DFT results

Crystal & Symmetry & Theory & Calculated direct gap Eg^dir [eV] & D_calc [g/cm³] & Energy relative to competing phases [meV per atom] \\
\hline
SOF2 & Cm & HSE06+D3 & 7.47 & 1.99 & 14 \\